Computed values

O₇SiV₂ [Pa3̄, cubic], Li in an interstitial position by r2SCAN -> binding energy of one added Li atom 1.82 eV, voltage for one added Li atom 1.82 V, volume that one added Li atom takes up 3.5 Å³, change of the cell's net moment with one Li atom added 1 μB
CrP₄ (chromium tetraphosphide) [C2/c, monoclinic] by PBEsol -> shear modulus 109 GPa, Young's modulus 259 GPa